## the gas-phase dissociative ionization e⁻ + Ga(vinyl)2 → Ga(vinyl) + C2H3⁺ + 2 e⁻
PBE0-D3(BJ)//ωB97X-D3(BJ) results
remark: not checked against measurements
thermodynamic threshold (T = 0 K): 10.48 eV

## a-Al₂O₃ with a surface OH coverage of 7.2 per nm², MoCl5 adsorbed on a full inhibitor layer of bis(dimethylamino)dimethylsilane (bound by SiMe2(NMe2)2 + H* → SiC4H12N* + C2H7N; 1.8 per nm²), 1.11 nm² cell
r²SCAN+rVV10 results
remark: it binds more strongly between the inhibitors; one patch of a glass that a learned potential made; the slab has a lower form
shortest distance from the molecule's Cl to an inhibitor's H: 2.53 Å
Δz of the precursor's Mo from the undisturbed layer's top heavy atom, positive above it: 1.8 Å
total Bader charge of the adsorbed molecule: -0.29 e

## dissociation of Sc(cyclo[C(CH₂)CHCHCHCH])* into Sc* and cyclo[C(CH₂)CHCHCHCH]* on the Al/Sc-terminated Al₃Sc(111) surface
harmonic transition-state theory on optB88-vdW//rev-vdW-DF2 results
remark: the same calculation in rev-vdW-DF2 missed its lab check on barriers; a much lower path may exist; DFT didn't follow the whole path
log10 of the forward rate constant in s⁻¹ at 200 °C: -7.6
log10 of the forward rate constant in s⁻¹ at 300 °C: -4.0
log10 of the forward rate constant in s⁻¹ at 400 °C: -1.4
log10 of the reverse rate constant in s⁻¹ at 300 °C, per site at unit coverages: 6.4

## Pca2₁ Hf₀.₂₅Zr₀.₇₅O₂ with 12.5% Gd on cation sites, compensated by vacancies on 3.12% of O sites, stress-free, one quasi-random Zr21Hf7Gd4O62 cell, single domain, axis 1 the long one and 3 along the polarization as counted from fluorite
PBEsol results
remark: not checked against measurements; the polar phase is strongly distorted; a more distorted form of the stress-free polar phase is lower; linear only in small strains; functionals disagree widely
effective piezoelectric coefficient d33,f of a clamped film along c: -2.43 pm/V

## parallel-stacked heterobilayer of PtS₂ on HfS₂ switched from AbC AbC to AbC BcA by interlayer sliding, sites lettered from the bottom, anions in capitals, strained to a common lattice
rev-vdW-DF2 results
remark: not checked against measurements
lattice constant a: 3.580 Å
change in the electrostatic potential step (top vacuum minus bottom vacuum): 86.6 mV
switchable 2D polarization (half the absolute change in out-of-plane dipole moment per unit area): 0.383 pC/m

## gaseous TeO(OH)2⁺, doublet, cation of: dihydroxooxotellurium
ωB97X-D3(BJ) results
lowest Hirshfeld fragment spin population of a hydroxo (OH) ligand: 0.01
maximum Hirshfeld spin population (α − β) of one coordinated OH group: 0.03

## bare C54-phase TiSi₂(001), bis(2,4-dimethylpentadienyl)ruthenium adsorbed, 1.57 nm² cell, gas at 10 Pa
transition-state theory on rev-vdW-DF2//r²SCAN+rVV10 results
remark: not checked against measurements; crowded by its periodic images; includes a rearrangement of the surface; the adsorbed molecule has a nearly broken bond; the slab has a lower form
log10 θ_eq of the intact molecule at 250 °C, neglecting reactions: 0.0

## isolated neutral Be–Sr diatomic system, lowest electronic state found, relative to the separate atoms
scalar-relativistic MP2 results
remark: not checked against measurements; less sure, as one determinant describes the pair poorly
interaction energy ΔE_int at 1.2 Å: 20.89 eV
interaction energy ΔE_int at 1.3 Å: 15.07 eV
interaction energy ΔE_int at 1.4 Å: 11.24 eV
interaction energy ΔE_int at 1.5 Å: 8.670 eV
interaction energy ΔE_int at 1.6 Å: 6.898 eV
interaction energy ΔE_int at 1.8 Å: 4.672 eV

## yttrium aluminum garnet (Y₃Al₅O₁₂), interstitial Cl atom
r²SCAN with HSE06 band edges + a polaron self-interaction correction results
remark: a lower state may be missing; a charge may not be stable; the host's gap may be too narrow; the guest may have taken a host atom's site
ε(-1/0) − E_v: 3.06 eV
E_c − ε(-1/0): 3.19 eV

## gas-phase DEA channel Ti(OH)₄ + e⁻ → Ti(OH)₃⁻ + OH
PBE0-D3(BJ)//ωB97X-D3(BJ) results
remark: not checked against measurements
thermodynamic threshold (T = 0 K): 4.32 eV

## pristine Mo(110), C atom (bonded to H, 2 C and Mo; one of 6 alike) of intact adsorbed Mo(C6H6)2, coverage 0.89 per nm²
PBEsol ΔSCF on r²SCAN+rVV10 geometries results
remark: its lab check passed, but had no case like this; partly dissociated, with a bond stretched by over 18%; at best metastable, as a reacted form is lower
C 1s core-level binding energy relative to E_F (calibrated against one experimental peak): 284.70 eV

## amorphous GaZnO_x (Ga/Zn = 1/2), O atom (bonded to 1 Ga and 2 Zn; 3.15 Å from the defect) at interstitial H (charge -1; as a hydroxyl; nearest metals Ga at 2.3 Å, Ga at 2.5 Å, Ga at 2.6 Å, Zn at 3.1 Å and Zn at 3.1 Å)
LAK on r²SCAN geometries results
remark: such values missed their lab check; a learned potential made the glass; metals trap two of the electrons, and in HSE06 such forms are almost never as stable as charge +1
electric quadrupole coupling constant C_Q of the O-17 nucleus: 4.31 MHz

## atomic N adsorbed on bare RuO2(110), coverage 0.85 per nm², reacted: NO (with O from the surface, on Ru)
rev-vdW-DF2 results
remark: the same calculation in r2SCAN+rVV10 missed its lab check; other products may be lower
ΔE_ads, reactive, from the gas phase (exothermic < 0): -4.63 eV

## aqueous Ge–Ge bond scission in the Ge model cluster Ge(GeH₃)₂(OH)–GeH₃ by HF, 3 further explicit waters, etchant at 1 mol/L, direct path with no adduct
ωB97M-V/C-PCM//B3LYP-D4 results
remark: this method missed its lab check; the change with temperature is unreliable; ωB97M-V's barriers for Ge and SiGe are far above those from measured etch rates
log10 of the per-bond transition state theory rate in s⁻¹ at 80 °C in 1 M etchant: -11.2

## a-SiO₂ with a surface OH coverage of 4.1 per nm², reaction [C4H7O2]* + HfCp(NMe2)3 → NMe2* + [C4H7O2]Hf(C5H5)(NMe2)2 (HfCp(NMe2)3 = (cyclopentadienyl)tris(dimethylamido)hafnium) at a full inhibitor layer of butanoic acid (bound by nPrCOOH + OH* → C4H7O2* + H2O; 3.4 per nm²), 1.45 nm² cell
HSE06-D3(BJ)//r²SCAN+rVV10 results
remark: not checked against measurements; from a constrained structure, not a true saddle; one patch of a glass that a learned potential made; the slab has a lower form
transition-state energy relative to the separated reactants: 1.45 eV
activation barrier from the adsorbed state: 2.35 eV

## Dy-doped α-PbO₂-type TiO₂ (2 Dy_Ti + 1 V_O per 12 f.u.), lowest arrangement found, stress-free
r²SCAN+rVV10 results
remark: this method missed its lab check; the rutile cell is partly reconstructed; the rutile cell can't hold a distortion that may lower it; the α-PbO2-type cell is partly reconstructed; these methods wrongly put other TiO2 phases below rutile; the α-PbO2-type cell's phonons weren't tested
relative phase energy E − E(rutile): -88.6 meV per formula unit